Calculated properties

Compound, Symmetry, Functional, Result
Tl3Rb5O, "Cmcm, No. 63", r2SCAN shifted to the HSE06 gap with spin–orbit coupling, index of refraction for a-polarized light (589 nm) 2.82; refractive index n along [010] at λ = 589 nm 2.38; refractive index nc at 589 nm 2.52
BeCd3O4, "Pmn2_1, No. 31", HSE06, calculated minimum vertical gap between the valence and conduction bands 1.84 eV; calculated E_gap with SO coupling 1.84 eV
HoGdO2Se, "P3m1, No. 156", r2SCAN, average Bader volume per Gd atom 15.3 Å³; average Bader volume per Ho atom 14.1 Å³; average Bader volume per O atom 14.2 Å³; average Bader volume per Se atom 29.6 Å³
Hf8Mg, "I4/mmm, No. 139", r2SCAN, partial DOS of Hf 5d states at EF per eV and Hf atom 0.67
Co2ZrHf, "Cmcm, No. 63", r2SCAN, absolute value of eQV_zz/h at the zirconium nucleus 1.01 MHz; position of the highest-frequency peak in the zirconium NQR spectrum 0.281 MHz; Co-site Vzz 0.20 ×10²¹ V/m²; Co quadrupolar asymmetry parameter ηQ 0.64; absolute value of eQV_zz/h at the cobalt nucleus 2.00 MHz; position of the highest-frequency peak in the cobalt NQR spectrum 0.410 MHz
Nb2Si, "Pnma, No. 62", r2SCAN, spectral reflectance R(λ) at 450 nm 51 %; spectral reflectance R(λ) at 550 nm 54 %; spectral reflectance R(λ) at 633 nm 56 %; spectral reflectance R(λ) at 650 nm 56 %
MgLa2CaO, "P4/mmm, No. 123", r2SCAN+rVV10, Ca-site Vzz -2.31 ×10²¹ V/m²; Ca quadrupolar asymmetry parameter ηQ 0.00; absolute value of eQV_zz/h at the calcium nucleus 2.28 MHz; position of the highest-frequency peak in the calcium NQR spectrum 0.488 MHz; La-site Vzz -11.0 ×10²¹ V/m²; La quadrupolar asymmetry parameter ηQ 0.41
Cd2GeP4, "Pnma, No. 62", HSE06, calculated minimum vertical gap between the valence and conduction bands 1.64 eV; calculated E_gap with SO coupling 1.26 eV